Calculated properties

Task: estimate the DD-PBE0 on HSE06 geometries result for a defect pair of a substitutional Ge impurity and a substitutional Zn impurity (GeSi–ZnSi) in diamond cubic Si (charge +1, spin 3/2, about C3v symmetry, nucleus: Si with 4 Si at 2.36 Å, 6.01 Å from the atom with the most spin, mean of 3 alike) (remark: the ground state is unsure; probably depends on the cell's size; sensitive to the k-mesh; the isotropic part lacks core polarization).
Answer: isotropic HFCC of ²⁹Si -2.60 MHz and anisotropic HF interaction constant b for ²⁹Si (defined by A∥ = a + 2b) -1.48 MHz